{"compound": "bare CoSi2(111), ending in a Si-Co-Si trilayer versus amorphous Si3N4 with 4.3 NH2 and 4.3 NH per nm²", "system": "initial uptake of MoF6 with no inhibitor, partial pressure of the precursor: 10 Pa", "method": "transition-state theory on rev-vdW-DF2//r2SCAN+rVV10 (no better than guessing on published processes)", "remark": "this method missed its lab check on sticking probabilities; first steps on ideal surfaces, not a film's selectivity; one patch of a glass that a learned potential made; the slab has a lower form; this approach missed its lab check on selectivity; uptake on CoSi2(111) may be too high", "log10 of the uptake rate on CoSi2(111) over that on Si3N4 (250 °C)": 2.2, "log10 of the uptake rate on CoSi2(111) over that on Si3N4 (400 °C)": 2.7}